Simulation summary

hybrid DFT (HSE06) predicts that Be on Al's site next to Ti on Al's site in wurtzite AlN (P63mc) (charge +1, spin 1/2, about Cs symmetry, nucleus: Ti with 4 N at 1.91 Å, part of the defect, 5.0 Å from the atom with the most spin) has a net spin on the atom (in its Voronoi cell) of 0.004 electrons, a net s spin on the atom (in its PAW sphere) of 0.001 electrons and a net d spin on the atom (in its PAW sphere) of 0.004 electrons.
PBEsol on HSE06 geometries gives substitutional Pt in Ge (at the measured lattice, charge +1, spin 1/2, about C3v symmetry, nucleus: Ge with 4 Ge at 2.45 Å, 7.97 Å from the atom with the most spin, mean of 3 alike) (remark: sensitive to the k-mesh) a net spin on the atom (in its Voronoi cell) of 0.013 electrons.
PBEsol on HSE06 geometries predicts that a defect pair of S substituting for O and Hf substituting for Si in alpha-quartz SiO₂ (charge -1, spin 1/2, about C1 symmetry, nucleus: Si with 4 O at 1.60 to 1.62 Å, 4.89 Å from the atom with the most spin) (remark: this charge is never the stable one) has a net spin on the atom (in its Voronoi cell) of 0.010 electrons.
hybrid DFT (HSE06) gives a defect pair of F substituting for O and Al substituting for Hf in HfZrO₄ (Pc) (polar orthorhombic phase, Hf and Zr in alternate (001) planes, charge +1, spin 1/2, on the O site with 2 Hf and 1 Zr at a mean 2.11 Å, about C1 symmetry, nucleus: F with 1 Hf at 2.08 Å and 1 Zr at 2.21 Å, part of the defect, 2.61 Å from the atom with the most spin) (remark: a lower, rearranged state exists) a net spin on the atom (in its Voronoi cell) of 0.004 electrons and a net p spin on the atom (in its PAW sphere) of 0.004 electrons.
hybrid DFT (HSE06) predicts that a defect pair of Ti substituting for Si and Cl substituting for C in 4H-SiC (4H polytype, charge +2, spin 1/2, on the quasi-cubic site of C and the quasi-cubic site of Si, about Cs symmetry, nucleus: Si with 4 C at 1.85 to 1.94 Å, 2.67 Å from the atom with the most spin, mean of 2 alike) has a net spin on the atom (in its Voronoi cell) of 0.018 electrons, a net s spin on the atom (in its PAW sphere) of 0.002 electrons, a net p spin on the atom (in its PAW sphere) of -0.002 electrons and a net d spin on the atom (in its PAW sphere) of 0.009 electrons.
PBEsol on HSE06 geometries predicts that Hf on Al's site next to a vacancy of Al in θ-Al2O3 (C2/m) (charge +1, spin 3/2, on the Al site with 4 O at a mean 1.77 Å and the Al site with 4 O at a mean 1.77 Å, about Cs symmetry, nucleus: Hf with 6 O at 1.98 to 2.16 Å, part of the defect, 3.41 Å from the atom with the most spin) (remark: the ground state is unsure) has a net spin on the atom (in its Voronoi cell) of -0.006 electrons.
hybrid DFT (HSE06) gives S on O's site next to W on Hf's site in monoclinic HfO2 (P21/c) (charge +1, spin 1/2, on the O site with 4 Hf at a mean 2.20 Å, about C1 symmetry, nucleus: W with 6 O at 1.86 to 2.37 Å and 1 S at 2.27 Å, part of the defect and with the most spin) a net spin on the atom (in its Voronoi cell) of 0.742 electrons, a net s spin on the atom (in its PAW sphere) of 0.043 electrons, a net p spin on the atom (in its PAW sphere) of 0.003 electrons and a net d spin on the atom (in its PAW sphere) of 0.714 electrons.
PBEsol on HSE06 geometries gives a defect pair of Ta substituting for Zr and Ca substituting for Zr in monoclinic ZrO₂ (charge -2, spin 1/2, about C1 symmetry, nucleus: Zr with 7 O at 2.07 to 2.27 Å, 3.46 Å from the atom with the most spin) a net spin on the atom (in its Voronoi cell) of 0.033 electrons.
DD-PBE0 on HSE06 geometries predicts that a defect pair of P substituting for Si and F substituting for O in zircon-type HfSiO₄ (charge +1, spin 1/2, about Cs symmetry, nucleus: P with 3 O at 1.54 Å, part of the defect and with the most spin) (remark: this charge is never the stable one) has a net spin on the atom (in its Voronoi cell) of 0.503 electrons.
hybrid DFT (HSE06) gives a defect pair of Zn substituting for Ga and Ge substituting for Ga in beta-Ga₂O₃ (charge +1, spin 1/2, on the Ga site with 4 O at a mean 1.84 Å and the Ga site with 4 O at a mean 1.84 Å, about C1 symmetry, nucleus: Ga with 6 O at 1.93 to 2.07 Å, 2.03 Å from the atom with the most spin) a net spin on the atom (in its Voronoi cell) of -0.005 electrons, a net s spin on the atom (in its PAW sphere) of -0.003 electrons and a net p spin on the atom (in its PAW sphere) of -0.005 electrons.
hybrid DFT (HSE06) gives a defect pair of a Si vacancy defect and Sn substituting for Ge in zinc-blende SiGe (F4̄3m) (an ordered alloy, charge 0, spin 1, about C3v symmetry, nucleus: Ge with 4 Si at 2.40 to 2.44 Å, 4.04 Å from the atom with the most spin, mean of 3 alike) (remark: the ground state is unsure; probably depends on the cell's size) a net spin on the atom (in its Voronoi cell) of 0.020 electrons, a net s spin on the atom (in its PAW sphere) of 0.002 electrons, a net p spin on the atom (in its PAW sphere) of 0.012 electrons and a net d spin on the atom (in its PAW sphere) of 0.001 electrons.
r2SCAN on HSE06 geometries gives Rh substituting for Sn in rutile SnO₂ (charge +1, spin 1, about D2h symmetry, nucleus: Sn with 6 O at 2.06 to 2.07 Å, 4.77 Å from the atom with the most spin, mean of 4 alike) a net spin on the atom (in its Voronoi cell) of 0.000 electrons.
r2SCAN on HSE06 geometries gives interstitial Cl in diamond cubic Si (Fd-3m) (charge 0, spin 1/2, about C2 symmetry, nucleus: Si with 4 Si at 2.36 Å, 5.04 Å from the atom with the most spin, mean of 2 alike) (remark: the cell is far too small for this state; sensitive to the k-mesh) a net spin on the atom (in its Voronoi cell) of 0.004 electrons.
PBEsol on HSE06 geometries predicts that Pt on Ti's site in rutile TiO2 (P42/mnm) (charge +2, spin 1, about C1 symmetry, nucleus: Pt with 6 O at 1.91 to 1.97 Å, part of the defect, 1.91 Å from the atom with the most spin) has a net spin on the atom (in its Voronoi cell) of 0.507 electrons.
PBEsol on HSE06 geometries gives a defect pair of N substituting for O and N substituting for O in cubic Y₂O₃ (charge +3, spin 1/2, about C1 symmetry, nucleus: Y with 4 O at 2.15 to 2.19 Å and 2 N at 2.42 Å, 2.42 Å from the atom with the most spin) a net spin on the atom (in its Voronoi cell) of 0.055 electrons.
r2SCAN on HSE06 geometries predicts that substitutional Rh in diamond (C) (charge 0, spin 1/2, about C3v symmetry, nucleus: Rh with 12 C at 1.83 to 2.57 Å, part of the defect, 1.83 Å from the atom with the most spin) has a net spin on the atom (in its Voronoi cell) of 0.271 electrons.
PBEsol on HSE06 geometries predicts that Hf on Ge's site in α-quartz GeO2 (P3121) (charge +1, spin 1/2, about C1 symmetry, nucleus: Ge with 4 O at 1.72 to 1.74 Å, 4.33 Å from the atom with the most spin) has a net spin on the atom (in its Voronoi cell) of -0.001 electrons.
PBEsol on HSE06 geometries predicts that K substituting for Ga in GaN (charge 0, spin 1, about Cs symmetry, nucleus: K with 5 N at 2.35 to 3.05 Å, part of the defect, 2.35 Å from the atom with the most spin) has a net spin on the atom (in its Voronoi cell) of 0.080 electrons.
PBEsol on HSE06 geometries gives Pt on In's site in zinc-blende InP (F-43m) (charge +1, spin 1, about Cs symmetry, nucleus: In with 4 P at 2.55 to 2.61 Å, 4.17 Å from the atom with the most spin) (remark: the ground state is unsure) a net spin on the atom (in its Voronoi cell) of 0.026 electrons.
r2SCAN on HSE06 geometries gives a defect pair of a Si-on-N antisite and C substituting for N in beta-Si₃N₄ (charge -1, spin 1/2, on the N site with 3 Si at a mean 1.73 Å and the N site with 3 Si at a mean 1.73 Å, about C1 symmetry, nucleus: Si with 4 N at 1.69 to 1.73 Å, 2.99 Å from the atom with the most spin) (remark: this charge is never the stable one) a net spin on the atom (in its Voronoi cell) of 0.012 electrons.
PBEsol on HSE06 geometries predicts that a defect pair of an O vacancy defect and Zr substituting for La in hexagonal La₂O₃ (charge -2, spin 3/2, on the O site with 4 La at a mean 2.39 Å, about C3v symmetry, nucleus: La with 7 O at 2.36 to 2.79 Å, 3.7 Å from the atom with the most spin) has a net spin on the atom (in its Voronoi cell) of 0.150 electrons.